Calculated properties

Compound  Symmetry  System  Theory  Result
monoclinic ZrO2  #14  Nb_Zr-Ca_Zr, q = -1  r2SCAN meta-GGA  atoms-in-molecules (AIM) charge of one oxygen atom 0.6 Å from the defect's center -1.17 e; avg. Bader charge (2 O sites, 2.4 Å from defect center) -1.31 e; atoms-in-molecules (AIM) charge of one oxygen atom 2.6 Å from the defect's center -1.28 e; Bader charge on a single O atom at 2.9 Å from the defect centre, the lower of 2 distinct values there -1.34 e; net Bader charge of one oxygen atom located 2.9 Å from the center of the defect, for the higher-valued of 2 kinds of site there -1.24 e; Bader charge on a single O atom at 3.0 Å from the defect centre, the lower of 2 distinct values there -1.35 e
HfZrO4 (hafnium zirconium oxide)  #7  W_Hf-La_Hf, polar o-phase, (001) planes stacked Hf/Zr/Hf/Zr, q = +1  r2SCAN meta-GGA  atoms-in-molecules (AIM) charge of one oxygen atom 1.0 Å from the defect's center -1.11 e; atoms-in-molecules (AIM) charge of one oxygen atom 2.2 Å from the defect's center -1.30 e; 2-atom average QTAIM charge for the lower-valued of 2 kinds of O site 2.5 Å from the defect centre -1.27 e; net Bader charge of one oxygen atom located 2.5 Å from the center of the defect, for the higher-valued of 2 kinds of site there -1.23 e; atoms-in-molecules (AIM) charge of one oxygen atom 2.6 Å from the defect's center -1.30 e; avg. Bader charge (2 O sites, 3.1 Å from defect center) -1.33 e